First-principles data

NiPdPtFe [R3m, #160] / DFT (PBEsol) (remark: without LO-TO splitting) / highest optical phonon frequency at Γ 270 cm^-1
NiCo5 [P-62m, #189] / MEAM (force field) (remark: without LO-TO splitting) / highest optical phonon frequency at Γ 295 cm^-1
MoTlOCl4 [C2] / rVV10 (remark: without LO-TO splitting) / highest optical phonon frequency at Γ 835 cm^-1
Rh6IrFe2 [C2/m, #12] / DFT (PBEsol) (remark: without LO-TO splitting) / highest optical phonon frequency at Γ 258 cm^-1
Bi2ScSbSe6 [Cm, #8] / PET-MAD-S 1.6+D3(BJ) (machine-learned potential) (remark: without LO-TO splitting) / highest optical phonon frequency at Γ 243 cm^-1
Bi8Pd3Pt [R-3, #148] / DFT (PBEsol) (remark: without LO-TO splitting) / highest optical phonon frequency at Γ 161 cm^-1
Al4V5 [I4/mmm, #139] / PET-OMat-S (machine-learned potential) (remark: without LO-TO splitting) / highest optical phonon frequency at Γ 342 cm^-1
La3N2S [P-3m1, #164] / SevenNet-0 (machine-learned potential) (remark: without LO-TO splitting) / highest optical phonon frequency at Γ 291 cm^-1
Zn2HgCdTe4 [Cm, #8] / PET-OMat-S (machine-learned potential) (remark: without LO-TO splitting) / highest optical phonon frequency at Γ 164 cm^-1
MgZr3Co2 [P4/mmm] / EAM (force field) (remark: without LO-TO splitting) / highest optical phonon frequency at Γ 291 cm^-1
CoFe2Mn2 [Fmmm, #69] / DFT (PBEsol) (remark: without LO-TO splitting) / highest optical phonon frequency at Γ 316 cm^-1
Pb2CsCl5 [Immm, #71] / DFT (PBEsol) (remark: without LO-TO splitting) / highest optical phonon frequency at Γ 226 cm^-1
Al2CoSi2 [C2/m, #12] / DFT (PBEsol) (remark: without LO-TO splitting) / highest optical phonon frequency at Γ 430 cm^-1
Nb3TiC2N2 [I4/mmm, #139] / PET-OMat-S (machine-learned potential) (remark: without LO-TO splitting) / highest optical phonon frequency at Γ 563 cm^-1
Rb3As2 [C2/c, #15] / DFT (PBEsol) (remark: without LO-TO splitting) / highest optical phonon frequency at Γ 259 cm^-1
SnCuAg2Se4 [I-4, #82] / DFT (PBEsol) (remark: without LO-TO splitting) / highest optical phonon frequency at Γ 217 cm^-1
Ga5IrZr3 [P-62m, #189] / DFT (PBEsol) (remark: without LO-TO splitting) / highest optical phonon frequency at Γ 236 cm^-1
CuRu2Ti3 [P4/mmm, #123] / PET-OMAD-S (machine-learned potential) (remark: without LO-TO splitting) / highest optical phonon frequency at Γ 319 cm^-1
Zn3S2Te [Imm2, #44] / Stillinger-Weber (force field) (remark: without LO-TO splitting) / highest optical phonon frequency at Γ 445 cm^-1
InBP2 [R3m, #160] / PET-MAD-S 1.6 (machine-learned potential) (remark: without LO-TO splitting) / highest optical phonon frequency at Γ 753 cm^-1
Cu3AgCo3 [R3m, #160] / PET-OMat-S (machine-learned potential) (remark: without LO-TO splitting) / highest optical phonon frequency at Γ 268 cm^-1
YMg2Sr [P4/mmm, #123] / MACE-MPA-0 (machine-learned potential) (remark: without LO-TO splitting) / highest optical phonon frequency at Γ 184 cm^-1
Pt8Fe [I4/mmm, #139] / MACE-MPA-0 (machine-learned potential) (remark: without LO-TO splitting) / highest optical phonon frequency at Γ 187 cm^-1
Al2InPd8 [C2/m, #12] / DFT (PBEsol) (remark: without LO-TO splitting) / highest optical phonon frequency at Γ 317 cm^-1